Calculated properties

Formula	Space group	Functional	Result
Hf2LiN4Sc	#119	GGA-PBEsol	isochoric thermal pressure coefficient γ_V at 300 K calculated with PBEsol 5.95 MPa/K
PRhSm	#109	GGA-PBEsol	isochoric thermal pressure coefficient γ_V at 300 K calculated with PBEsol 3.25 MPa/K
B2 ScAl	Pm-3m	GGA-PBEsol	isochoric thermal pressure coefficient γ_V at 300 K calculated with PBEsol 3.14 MPa/K; absolute value of the thermal pressure coefficient at 300 K (PBEsol) 3.14 MPa/K
B6ScTi2	#191	GGA-PBEsol	isochoric thermal pressure coefficient γ_V at 300 K calculated with PBEsol 3.58 MPa/K
DyPaN2	R-3m	GGA-PBEsol	isochoric thermal pressure coefficient γ_V at 300 K calculated with PBEsol 3.72 MPa/K; absolute value of the mean linear thermal expansion coefficient at 300 K (PBEsol) 6.3 ×10⁻⁶ K⁻¹
base-centered orthorhombic (BCO) NiTi	-	GGA-PBEsol	isochoric thermal pressure coefficient γ_V at 300 K calculated with PBEsol 4.81 MPa/K
C15 Be2Nb	-	GGA-PBEsol	isochoric thermal pressure coefficient γ_V at 300 K calculated with PBEsol 3.43 MPa/K
MgTl	#166	GGA-PBEsol	isochoric thermal pressure coefficient γ_V at 300 K calculated with PBEsol 3.36 MPa/K; PBEsol adiabatic pressure derivative of temperature (∂T/∂p)_S at 300 K 15.1 K/GPa
BHf2N	#160	GGA-PBEsol	isochoric thermal pressure coefficient γ_V at 300 K calculated with PBEsol 3.93 MPa/K; absolute value of the mean linear thermal expansion coefficient at 300 K (PBEsol) 5.9 ×10⁻⁶ K⁻¹
Y3PaC2H4	#164	GGA-PBEsol	isochoric thermal pressure coefficient γ_V at 300 K calculated with PBEsol 2.18 MPa/K; absolute value of the mean linear thermal expansion coefficient at 300 K (PBEsol) 6.4 ×10⁻⁶ K⁻¹
PrOsIrB2	Fdd2	GGA-PBEsol	isochoric thermal pressure coefficient γ_V at 300 K calculated with PBEsol 3.15 MPa/K; absolute value of the mean linear thermal expansion coefficient at 300 K (PBEsol) 5.2 ×10⁻⁶ K⁻¹
AcB2C2	#127	GGA-PBEsol	isochoric thermal pressure coefficient γ_V at 300 K calculated with PBEsol 2.08 MPa/K; absolute value of the mean linear thermal expansion coefficient at 300 K (PBEsol) 4.7 ×10⁻⁶ K⁻¹
B2Nb4SSn	#187	GGA-PBEsol	isochoric thermal pressure coefficient γ_V at 300 K calculated with PBEsol 3.42 MPa/K
Rh2Te3	#167	GGA-PBEsol	isochoric thermal pressure coefficient γ_V at 300 K calculated with PBEsol 2.26 MPa/K
Sb2Ta	#12	GGA-PBEsol	isochoric thermal pressure coefficient γ_V at 300 K calculated with PBEsol 2.54 MPa/K; absolute value of the mean linear thermal expansion coefficient at 300 K (PBEsol) 7.7 ×10⁻⁶ K⁻¹
CaIrSi3	I4mm	GGA-PBEsol	isochoric thermal pressure coefficient γ_V at 300 K calculated with PBEsol 3.31 MPa/K